Calculated properties

DFT-PBEsol run on Cu₇GaAl₄ (0 0 1) (#2), slab thickness = 6.3 Å finished: work function φ = 4.58 eV
r2SCAN+SOC run on SrMg₂In₆ (1 0 0) (#71), slab thickness = 8.9 Å finished: work function φ = 3.85 eV
DFT-HSE06 run on TiAlN (1 0 0) (#119), slab thickness = 8.3 Å finished: work function φ = 3.30 eV
DFT-HSE06 run on ScOsGe (101̄0) (#189), slab thickness = 18.0 Å (remark: doubtful) finished: work function φ = 4.18 eV
DFT-HSE06 run on AuAg (Pmma), (001) surface, 10.0 Å film finished: work function φ = 4.81 eV
DFT-PBEsol run on Hf₂VC₃ (0 0 1) (#139), slab thickness = 13.3 Å finished: work function φ = 3.70 eV
DFT-r2SCAN run on CuPSe (0 0 1) (#62), slab thickness = 5.4 Å finished: work function φ = 4.93 eV
r2SCAN+rVV10 run on PdCrO4 (I41md), (110) surface, 8.9 Å film finished: work function φ = 6.59 eV
DFT-PBEsol run on molybdenum monoboride, (100)-cut slab, ca. 8 Å thick, outermost molybdenum exchanged for iron finished: work function φ = 4.61 eV
DFT-PBEsol run on NiCu₃ (112̄0) (#187), slab thickness = 7.5 Å finished: work function φ = 4.51 eV
DFT-PBEsol run on Ti2HfMoC4 (C2/m), (010) surface, 6.2 Å film finished: work function φ = 4.00 eV
r2SCAN+rVV10 run on Ti₄RuFe₃ (1 1 0) (#123), slab thickness = 4.2 Å finished: work function φ = 4.42 eV
DFT (LDA) run on Co₂ZnSi (1 1 0) (#123), slab thickness = 7.6 Å finished: work function φ = 5.04 eV
DFT-PBEsol run on TmFe₄Si₂ (1 0 0) (#136), slab thickness = 6.9 Å finished: work function φ = 4.64 eV
DFT-PBEsol run on Co₂PdNi₂ (1 1 0) (#139), slab thickness = 5.4 Å finished: work function φ = 4.93 eV
DFT (LDA) run on Ba₅Sr₄Mg (1 1 0) (#123), slab thickness = 9.2 Å finished: work function φ = 1.00 eV
DFT (LDA) run on YNiIn₂ (0 0 1) (#63), slab thickness = 7.3 Å finished: work function φ = 4.20 eV
DFT-HSE06 run on LaAg₂Sn₂ (1 0 0) (#139), slab thickness = 6.8 Å finished: work function φ = 3.81 eV
DFT-HSE06 run on Ti₃GaN (1 0 1) (#127), slab thickness = 13.5 Å finished: work function φ = 3.21 eV
DFT-r2SCAN run on Zr3TaC2N2 (R-3m), (11-20) surface, 4.8 Å film finished: work function φ = 3.24 eV
DFT-PBEsol run on Ti5ZnSb2 (I4/mcm), (101) surface, 9.2 Å film finished: work function φ = 3.84 eV
DFT (LDA) run on Rh₅Al (1 0 0) (#65), slab thickness = 11.3 Å finished: work function φ = 5.08 eV
WC run on SrIn₅ (1 0 0) (#65), slab thickness = 4.7 Å finished: work function φ = 3.29 eV
MS-PBEl run on Au₂Sb (112̄0) (#194), slab thickness = 6.2 Å finished: work function φ = 4.61 eV
MS-B86bl run on Sc₂ZrN₃ (0 0 1) (#71), slab thickness = 14.3 Å finished: work function φ = 1.91 eV
HSE12s run on Pt₂SnBi (112̄0) (#187), slab thickness = 8.5 Å finished: work function φ = 4.57 eV
DFT-PBEsol run on NbW₅Mo₄ (1 1 0) (#123), slab thickness = 6.7 Å finished: work function φ = 4.83 eV
r2SCAN+D3(BJ)-ATM run on BaPdAg₂Ga₄ (101̄0) (#166), slab thickness = 3.8 Å finished: work function φ = 3.84 eV
DFT-r2SCAN run on Fe₂Pd₆Cu (1 0 0) (#69), slab thickness = 3.9 Å finished: work function φ = 4.81 eV
DFT-HSE06 run on Sc₂RuZn₂ (1 1 0) (#139), slab thickness = 9.1 Å finished: work function φ = 4.04 eV
DFT-r2SCAN run on WSi₂C₃ (0 1 0) (#44), slab thickness = 9.6 Å finished: work function φ = 5.36 eV
DFT-r2SCAN run on TaMoO4 (Cmmm), (100) surface, 6.9 Å film finished: work function φ = 4.17 eV